Computed values

Fe1 O3 Sc1 (R$\bar{3}$)
functional: PBE
remark: doubtful
hole mass (harmonic mean over directions): 6.560 m_e

Au1 Cl6 Cs2 Ga1 (Fm$\bar{3}$m), same cell size and shape as Rb$_{2}$AuGaCl$_{6}$
functional: HSE03
calculated band gap: 0.21 eV